DFT results

formula  space group  theory  energy offset ΔE to the next same-spin valence band [eV]
MnInTiTe3  P21/m  r²SCAN+rVV10  0.05
K2MnBr2F2  I4/mmm  r²SCAN+U  0.51
LiPuSn2Se4  P2/m  r²SCAN+rVV10  0.27
RbMnScS3  Cmcm  r2SCAN  0.00
K3Pu2SbTe6  C2/m  r²SCAN+rVV10  0.00
FrZnCmTe3  Cmcm  r²SCAN+rVV10  0.00
CoSc6Br10  P-1  r²SCAN+rVV10  0.01
rhodium tetrafluoride  Cmmm  r²SCAN+rVV10  0.32
Na2MgMoO4  P2/m  r²SCAN+U  0.90
USiO4  I41/amd  r²SCAN+U  0.15
Gd3CI3  P2_1/m  r²SCAN+rVV10  0.28
LiMn2O2(SO4)2  P1  r²SCAN+U  0.10